Simulation summary

PBEsol run on MgSeO4 (I-4) finished: bulk modulus B = 12 GPa
PET-OMAD-S (machine-learned potential) run on barium sulfide BaS (P63/mmc) finished: bulk modulus B = 42 GPa; vs experiment: BaS (Fm-3m): bulk modulus 55.6 GPa
PET-OMat-S (machine-learned potential) run on intermetallic ZrCuSn (P63mc) finished: bulk modulus B = 102 GPa
HSE06 run on ordered Ba2Sn0.5Ge0.5Se0.5S3.5 (P1) finished: bulk modulus B = 24 GPa
MACE-MPA-0 (machine-learned potential) run on zinc scandium oxide ZnSc2O (R3m) finished: bulk modulus B = 113 GPa
GFN1-xTB (tight binding) run on Be4Se3O (P-43m) finished: bulk modulus B = 94 GPa
PBEsol run on calcium magnesium sulfide CaMgS2 (R-3m) finished: bulk modulus B = 69 GPa
PBEsol run on intermetallic LaTi2Ni (P4/mmm) finished: bulk modulus B = 82 GPa